Calculated properties

We ran hybrid DFT (HSE06) on interstitial C in 3C-SiC (F-43m) (in its lowest form at each charge) (remark: the spin is unsure; not checked against measurements) and found that its (+/0) charge transition level above the VBM is 1.73 eV, its pressure dependence of the (+1/0) level above E_V, d(E_T − E_V)/dP is 8 meV/GPa and its pressure dependence of the (+1/0) level depth below E_C, d(E_C − E_T)/dP is -10 meV/GPa.

When decomposition of surface-bound SiC into carbon and Si adatoms on Mo(110) is calculated with rev-vdW-DF2 (remark: this method missed its lab check), the E_TS − E_IS, with the adsorbed reactant as initial state is 0.30 eV.

When the reaction Al(C2H5)(Cp)* → Al(C2H5)* + (Cp)* on Al-terminated Al3Ta(110) is calculated with rev-vdW-DF2 (remark: the saddle has no imaginary mode on a rigid slab), the transition-state Al–C bond length for the bond being broken is 3.01 Å, the net charge on the adsorbate at the saddle point (Bader partitioning) is -0.61 e and the ZPE(TS) − ZPE(reactant state) is 0.00 eV.

We ran PBEsol + transition-state theory with r2SCAN vibrations on V_Ni-V_Si divacancy in NiSi (Pnma, orthorhombic) (remark: the same calculation in r2SCAN missed its lab check on diffusion in compounds) and found that its log₁₀ of the defect's own diffusivity parallel to b (cm²/s, not multiplied by defect concentration) at 300 °C is -8.5.

We ran DFT (r2SCAN) on Cl substituting for P in zinc-blende GaP and found that its number of unpaired electrons in the +2 charge state is 0.0, its number of unpaired electrons in the +1 charge state is 1, its number of unpaired electrons in the 0 charge state is 0.0, its number of unpaired electrons in the -1 charge state is 1, its number of unpaired electrons in the -2 charge state is 0.0 and its local magnetic moment on the Cl atom in charge state +1, within its PAW sphere is 0.05 μ_B.

When Rh(C2H5)F3* dissociation into RhF3* and C2H5* on the Al/Rh-terminated RhAl(110) surface is calculated with harmonic transition-state theory on RPBE//rev-vdW-DF2, the log₁₀ of the forward rate constant k_f (s⁻¹) at 200 °C is 0.1, the log₁₀ of the forward rate constant k_f (s⁻¹) at 300 °C is 2.3, the log₁₀ of the forward rate constant k_f (s⁻¹) at 400 °C is 3.9 and the log10 of the site-normalized backward rate constant in s⁻¹ at unit coverages, 300 °C is 10.0.

We ran DFT (LDA) on polar orthorhombic (Pca21) ZrO2 with Ce on 6.25% of the cation sites ((111)-oriented film, ε = 0% (biaxial), one Zr30Ce2O64 special quasirandom structure, monodomain, x1 along the long cell axis, x3 along P referenced to fluorite) (remark: not checked against measurements) and found that its stiffness coefficient C44 is 83 GPa, its stiffness coefficient C55 is 87 GPa and its stiffness coefficient C66 is 123 GPa.

We ran ωB97M-V//ωB97X-D3(BJ) on the ion-pair dissociation channel e⁻ + N2H2 → NH⁻ + NH⁺ + e⁻ (gas phase) (parent molecule: diazene) (remark: not checked against measurements; a ground state's spin is unsure) and found that its thermochemical threshold at 0 K is 18.38 eV.